Relaxed structures from a DFT study of the reaction IrF6* → IrF5* + F* on Ir(211) precovered with 3.7 B per nm²

They can include metastable forms and reference structures, such as a clean host or a free molecule. Learned potentials proposed many of the starting structures, and made any amorphous part.

A slab (B4Ir72), relaxed in rev-vdW-DF2 with the first 36 atoms held:
76
Lattice="10.5678 0 0 -2.1136 10.3543 0 0 0 27.5" pbc="T T F"
Ir 9.511 0.863 6
Ir 7.397 2.589 6
Ir 5.284 4.314 6
Ir 3.17 6.04 6
Ir 1.057 7.766 6
Ir -1.057 9.492 6
Ir 3.523 0 6.788
Ir 1.409 1.726 6.788
Ir -0.705 3.451 6.788
Ir 7.75 5.177 6.788
Ir 5.636 6.903 6.788
Ir 3.523 8.629 6.788
Ir 5.988 0.863 7.575
Ir 3.875 2.589 7.575
Ir 1.761 4.314 7.575
Ir -0.352 6.04 7.575
Ir 8.102 7.766 7.575
Ir 5.988 9.492 7.575
Ir 0 0 8.363
Ir 8.454 1.726 8.363
Ir 6.341 3.451 8.363
Ir 4.227 5.177 8.363
Ir 2.114 6.903 8.363
Ir 0 8.629 8.363
Ir 2.466 0.863 9.151
Ir 0.352 2.589 9.151
Ir 8.806 4.314 9.151
Ir 6.693 6.04 9.151
Ir 4.579 7.766 9.151
Ir 2.466 9.492 9.151
Ir 7.045 0 9.938
Ir 4.932 1.726 9.938
Ir 2.818 3.451 9.938
Ir 0.705 5.177 9.938
Ir -1.409 6.903 9.938
Ir 7.045 8.629 9.938
Ir 9.495 0.841 10.7
Ir 7.379 2.568 10.7
Ir 5.265 4.292 10.691
Ir 3.154 6.018 10.7
Ir 1.038 7.745 10.7
Ir -1.075 9.469 10.691
Ir 1.385 1.701 11.462
Ir 9.83 3.41 11.49
Ir 7.73 5.149 11.462
Ir 5.612 6.878 11.462
Ir 3.489 8.588 11.49
Ir 1.39 10.326 11.462
Ir 5.976 0.85 12.239
Ir 1.751 4.3 12.238
Ir -0.364 6.027 12.238
Ir 5.978 9.477 12.239
Ir 3.875 2.589 12.255
Ir 8.102 7.766 12.255
Ir 0.051 0.015 13.154
Ir 8.503 1.786 13.212
Ir 6.345 3.504 13.155
Ir 4.278 5.192 13.154
Ir 2.163 6.963 13.213
Ir 0.004 8.682 13.154
Ir 2.453 0.847 13.773
Ir 0.395 2.604 13.822
Ir 8.813 4.359 13.822
Ir 6.68 6.024 13.773
Ir 4.622 7.782 13.822
Ir 2.473 9.537 13.822
B 9.119 0.253 14.554
Ir 4.848 1.705 14.559
B 6.879 2.082 14.554
Ir 2.815 3.365 14.559
Ir 0.687 5.156 14.6
B 2.778 5.43 14.555
Ir 9.074 6.882 14.559
B 0.537 7.259 14.554
Ir 7.042 8.542 14.559
Ir 4.916 10.335 14.602
